formula  symmetry  case  functional  result
In2Al19Ga3Sb24  P3  well-separated dopants  DFT (PBEsol)  binding energy E_b of the defect pair (negative for attraction) -0.003 eV
YVO3  Pnma  (001) surface, 7.8 Å film  DFT (r2SCAN)  mean nearest-neighbor separation 2.011 Å; vertical distance between the film's topmost and bottommost nuclei 6.877 Å; minimum distance between any two atoms 1.885 Å
Zn5Sc4Ca  P4/mmm  (110) face, film thickness 7.1 Å  DFT (PBEsol)  workfunction 3.8 eV
PdPtZrSc  F-43m  (110) face, film thickness 4.6 Å  DFT (PBEsol)  workfunction 3.7 eV